DFT results

1. cubic SrTiO3 (space group Pm-3m), +1.2% uniaxial strain along [111]: DFT (PBEsol) length of lattice vector a 3.904 Å, calculated density 5.121 g cm⁻³, average distance from each atom to its closest neighbor 2.111 Å, shortest bond length from Ti to its first coordination sphere 1.952 Å, first-shell Ti bond distance (max.) 1.952 Å, average strain perpendicular to the loading direction -0.287 %; vs experiment: unstrained SrTiO3 (Pm-3m): density 5.12 g/cm³ (293 K); unstrained SrTiO3 (cubic perovskite, Pm-3m): a = 3.89 Å
2. AuAl5S8 (space group F-43m): DFT (PBE) (remark: without LO-TO splitting) highest optical phonon frequency at Γ 460 1/cm
3. K<sub>2</sub>AgCoF<sub>6</sub> (space group Fm-3m), biaxially strained by +0.5% in the (001) plane: PET-OMat-S (machine-learned potential) E<sub>strain</sub> 0.222 meV atom⁻¹, average in-plane stress (tensile positive) 0.472 GPa
4. ordered AlSe<sub>0.5</sub>S<sub>0.5</sub> (space group Pmn2<sub>1</sub>): DFT (PBE) lowest q = 0 optical phonon frequency ν<sub>opt</sub> (minus sign if imaginary) 67.59 1/cm, average ε<sub>∞</sub> 6.260, long-wavelength index of refraction (isotropic average) 2.502
5. AgAu<sub>2</sub>Sn (space group F-43m): PBE+D3(BJ) atomic volume 18.9 Å3/atom
6. ordered W<sub>0.5</sub>Mo<sub>0.5</sub>S<sub>2</sub>, 2D sheet: DFT-LDA average distance from each atom to its closest neighbor 2.378 Å, thickness d from the bottommost to the topmost atom 3.110 Å, length of lattice vector a 3.120 Å, length of lattice vector b 5.404 Å, average of the 3 shortest interatomic distances from the S site 2.379 Å
7. LiInO<sub>2</sub> (space group P4/mmm): PBEsol+D3 (remark: doubtful: it includes the strain energy of another functional's geometry) formation energy -1.45 eV per atom
8. Ga<sub>5</sub>AlAs<sub>6</sub> (space group Cm), +1% biaxial strain in (001), no Poisson relaxation: r2SCAN meta-GGA m<sub>e</sub>* 0.06 m₀
9. CaF2-type NiSi<sub>2</sub>, at p = 4.5 GPa: DFT (PBE) density of states within about 0.2 eV of the Fermi energy 0.292 states/eV per atom, ⟨v<sub>F</sub>⟩ 6.727 10⁵ m/s
10. Co<sub>6</sub>GeSi<sub>5</sub> (space group Pmm2): DFT (PBEsol) first-shell Ge bond distance (max.) 2.735 Å
11. AsGa<sub>3</sub>N<sub>4</sub> (space group P3m1): DFT (PBEsol) (remark: without LO-TO splitting) highest optical phonon frequency at Γ 612 1/cm
12. Fe5Co2 (space group Fmmm), +2.4% biaxial strain in the (001) plane, other dimensions held: DFT (PBEsol) spin polarisation of the electronic states near the Fermi level -29.17 %, highest spin moment of any atom 2.532 Bohr magnetons, average in-plane stress (tensile positive) 9.720 GPa